DFT results

r2SCAN, quasi-harmonic to first order gives Mn3TiN4 (#123) an average linear CTE at 300 K (r2SCAN) of 9.7 10⁻⁶/K, a r²SCAN mean coefficient of linear thermal expansion (CLTE) between 300 and 1000 K of 10.9 10⁻⁶/K, an average Grüneisen parameter at 300 K (r2SCAN) of 1.51 and an isochoric temperature derivative of pressure at 300 K from r2SCAN of 5.47 MPa/K.